{"compound": "cherepanovite (rhodium monoarsenide)", "system": "(011)-oriented surface", "method": "RPBE", "hydrogen adsorption energy calculated with the RPBE functional [eV]": 0.20, "RPBE adsorption energy of CH3 [eV]": 0.84, "RPBE adsorption energy difference ΔE_H − ΔE_CH3 [eV]": -0.64}
{"compound": "(001)-oriented BaRu2P2 surface", "space_group": "I4/mmm, tetragonal", "method": "DFT (r2SCAN)", "specific surface energy [J m-2]": 0.78}
{"compound": "HfO2: polar orthorhombic HfO2 with 1 N and 3 H added, and 1 O removed, in charge state −1, structure b39e99", "method": "PBEsol", "total energy change from the initial state [eV]": -0.99}
{"compound": "Hf2N2IBr", "space_group": "P21/m", "method": "r²SCAN+D4", "density [g/cm^3]": 8.16, "energy relative to the most stable decomposition products [meV/atom]": 23}
{"compound": "Th(NH2)N", "space_group": "P21, monoclinic", "method": "hybrid DFT (HSE06)", "calculated E_g (direct) [eV]": 4.00}
{"compound": "Ge: germanium with 2 C added and 3 Ge removed, structure 2cd1f1", "method": "PBEsol", "total energy change from the initial state [eV]": 0.89}
{"compound": "CrAl6", "space_group": "Cmcm, orthorhombic", "method": "DFT (r2SCAN)", "V/N [A^3/atom]": 15.7}
{"compound": "BaIr2", "space_group": "Fd-3m, cubic", "method": "DFT-PBE", "density [g/cm^3]": 14.01, "energy relative to the most stable decomposition products [meV/atom]": -26, "atomisation energy per atom [eV per atom]": 5.58, "D(E_F) [per eV per atom]": 1.39}
{"compound": "Cu3Zn2S4", "space_group": "Pm, monoclinic", "system": "no spin", "method": "DFT (r2SCAN)", "density [g/cm^3]": 4.69, "atomisation energy per atom [eV per atom]": 3.49, "D(E_F) [per eV per atom]": 0.305}
{"compound": "(100)-oriented La2LuMg surface", "space_group": "Fm-3m, cubic", "method": "DFT (r2SCAN)", "specific surface energy [J m-2]": 0.93}
{"compound": "CsNi3Sn5", "space_group": "P6/mmm", "method": "DFT-PBE", "net magnetization [μB/atom]": 0.00}
{"compound": "PaIrSi3", "space_group": "I4mm, tetragonal", "method": "DFT (r2SCAN)", "highest magnetic moment on any atom [μB]": 0.53, "μ_0M [T]": 0.09, "unsigned degree of spin polarisation at E_F [%]": 22, "energy gain of the FM state over the most stable alternative spin configuration [meV per magnetic atom]": 10}
{"compound": "Nb-doped MoSe2 (10^20.55 cm⁻³) grown at 900 °C with an anion share of 0.7", "method": "r²SCAN", "log10 p (cm^-3)": 20.55, "log10 of the solid solubility limit in atoms/cm³": 20.85, "chemical potential excess over saturation [eV]": -0.178}
{"compound": "Mg2SnO4", "space_group": "P4122", "method": "DFT (r2SCAN)", "V/N [A^3/atom]": 11.5}
{"compound": "As-doped ZnTe (10^17.9 cm⁻³) grown at 950 °C with an anion share of 0.25", "method": "r²SCAN", "remark": "in holes, at the solubility limit", "doping limit in cm⁻³ (log10)": 20.41}
{"compound": "calcite-type aluminum orthoborate", "space_group": "R-3c, rhombohedral", "method": "r²SCAN+U, scaled to measurement", "Mn⁴⁺ ²E line position calculated with r²SCAN+U [eV]": 1.79}
{"compound": "CaAlSiH", "space_group": "P3m1", "method": "DFT (r2SCAN)", "formation enthalpy [eV per atom]": -0.47}
{"compound": "CsTeF5", "space_group": "Pnma", "method": "DFT (r2SCAN)", "net magnetization [μB/atom]": 0.00}
{"compound": "(111)-oriented lutetium monosilicide surface", "space_group": "Cmcm, orthorhombic", "method": "DFT-PBE", "specific surface energy [J m-2]": 1.19}
{"compound": "Na3SbS4", "space_group": "R3c", "method": "DFT (r2SCAN)", "formation enthalpy [eV per atom]": -0.94}
{"compound": "(201)-oriented YThH4 surface", "space_group": "P4/mmm, tetragonal", "method": "r²SCAN+rVV10", "specific surface energy [J m-2]": 1.41}
{"compound": "TaC/HfO2 (2.75 nm)/SiO2 (0.5 nm) gate stack with 3 N in the oxygen plane and 1 Nb plus 3 Ru in the contact plane", "method": "PBEsol interface line-up with HSE06 oxide band edges", "effective work function (EWF) [eV]": 4.60}
{"compound": "ZrGa2Ge", "space_group": "I4/mmm, tetragonal", "method": "DFT (r2SCAN)", "formation enthalpy [eV per atom]": -0.41}
{"compound": "NbRhSb", "space_group": "Pnma, orthorhombic", "method": "DFT-PBEsol", "density [g/cm^3]": 10.12, "D(E_F) [per eV per atom]": 0.69}
{"compound": "(010)-oriented PtBeSi surface", "space_group": "Pnma, orthorhombic", "method": "DFT (r2SCAN)", "specific surface energy [J m-2]": 1.46}
{"compound": "KNa2Sb", "space_group": "Fm-3m, cubic", "method": "DFT (r2SCAN)", "V/N [A^3/atom]": 28.7}
{"compound": "lead chloride iodide", "space_group": "P-3m1, trigonal", "method": "r²SCAN+rVV10", "net magnetization [μB/atom]": 0.00}
{"compound": "LaPt3B", "space_group": "P4mm, tetragonal", "method": "r²SCAN+rVV10", "V/N [A^3/atom]": 16.6}
{"compound": "Ta3WB4", "space_group": "Amm2, orthorhombic", "method": "DFT (r2SCAN)", "net magnetization [μB/atom]": 0.00}
{"compound": "CsTaSe3", "space_group": "P63/mmc, hexagonal", "method": "DFT-PBE", "V/N [A^3/atom]": 32.3}
{"compound": "TaO(AsO4)", "space_group": "P4/n, tetragonal", "method": "DFT (r2SCAN)", "calculated E_g (direct) [eV]": 4.42}
{"compound": "(100)-oriented LaYTe3 surface", "space_group": "Pnma, orthorhombic", "method": "r²SCAN+rVV10", "specific surface energy [J m-2]": 0.68}